Simulation summary

r2SCAN run on Mg3PdCu (No. 63) finished: density of states within about 0.2 eV of the Fermi level = 0.323 states/eV per atom
r2SCAN run on FeSi2 (110) surface (No. 123), 11.4 Å film finished: density of states within about 0.2 eV of the Fermi level = 0.318 states/eV per atom